First-principles data

Q: What does CCSD(T)//ωB97X-D3(BJ) give for gaseous InH3(AsH3) (name: (arsine)trihydridoindium) (remark: not checked against measurements)?
A: The IE_v is 9.85 eV, the adiabatic ionization energy (cation is a weakly bound complex of fragments) is 7.42 eV, the electron affinity E(optimized neutral) − E(optimized anion) is 0.28 eV and the E(neutral) − E(anion) at the anion's equilibrium geometry is 1.21 eV.

Task: estimate the PBEsol (partly with r2SCAN force constants) + T-matrix and Boltzmann transport result for an oxygen dopant on a nitrogen site in beta-Si3N4 (2c (on the threefold axis) N site, charge -1, no free-carrier scattering, 1e20 defects/cm³, averaged over directions) (remark: the same calculation in r2SCAN missed its lab check on dopants that give free carriers; the defect's scattering is probably a little low; this method makes the pure crystal's conductivity far too high; a defect's relative effect may be much too large).
Answer: relative decrease in lattice thermal conductivity κ_L at 300 K 44 %

Task: estimate the LAK on r2SCAN geometries result for an O atom (bonded to 2 In, 1 Ga and 1 Zn; 3.12 Å from the defect) at interstitial H (charge +1; as a hydroxyl; nearest metals In at 2.6 Å, In at 2.7 Å, Ga at 2.9 Å, In at 3.0 Å and Ga at 3.1 Å) in amorphous In-Ga-Zn oxide (In:Ga:Zn = 3:1:2) (remark: such values missed their lab check; a learned potential made the glass).
Answer: ¹⁷O C_Q 1.44 MHz

Task: estimate the DFT (LDA) result for Hf0.5Zr0.5O2 in the tetragonal P42/nmc structure with Mg replacing 6.25% of the cations, charge-balanced by vacancies on 3.12% of the O sites (stress-free, one quasi-random Hf15Zr15Mg2O62 cell) (remark: not checked against measurements).
Answer: direction-averaged optical permittivity 5.22